Calculated properties

crystal & case & theory & remark & C_Q(¹⁷O) [MHz] \\
\hline
amorphous InGaZnO4 & O atom (bonded to 1 In, 1 Ga and 2 Zn; 2.99 Å from the defect) at an O vacancy holding two H (charge +2; as one H on metal and a hydroxyl; the missing O was bonded to 3 In and 1 Zn; nearest metals Zn at 1.7 Å, In at 2.2 Å, In at 2.3 Å, In at 2.5 Å and Zn at 3.0 Å) & HSE06 on r2SCAN geometries & such values missed their lab check; a learned potential made the glass & 4.11 \\